Simulation summary

orthorhombic Al3As3Ga4N4 (Imm2) was studied in PBEsol, where its transverse speed of sound in a polycrystal equals 3.396 km/s and its elastic Debye temperature equals 457.4 K.